Calculated properties

Calculations on V_O near the GeO$_2$/Ge(110) interface (0.3 Å from interface 1 in a-GeO$_2$, coordinated by 2 Ge) with TASK (remark: one site in one model; one charge is only metastable; a charge may be bound only by the small cell; the same calculation in HSE06 missed its lab check) yield a Fermi energy relative to the Ge VBM at which charge states 0 and -2 are equally stable of 0.96 eV.

Calculations on V_O near the HfO$_2$/Ge(001) interface (0.4 Å into amorphous HfO$_2$ from interface 1, the upper Ge(001) face against HfO$_2$) with TASK (remark: one site in one model; one charge is only metastable; a nearby site is lower; a lower state of another sort isn't counted; includes a wider rearrangement of the stack; the carrier is trapped on other atoms nearby; a lower structure may be missing; a broken-symmetry spin state; the same calculation in HSE06 missed its lab check) yield a Fermi energy relative to the Ge VBM at which charge states +2 and +1 are equally stable of -0.24 eV.